DFT results

Crystal  Space group  System  Theory  N↑ − N↓ summed over all Al atoms [electrons]  N↑ − N↓ summed over all In atoms [electrons]  N↑ − N↓ summed over all O atoms [electrons]
alpha-Al2O3  R-3c  indium incorporated on the aluminum sublattice (InAl), q = +1, S = 1/2, approximately C1 symmetry  HSE06  -0.02  0.00  1.02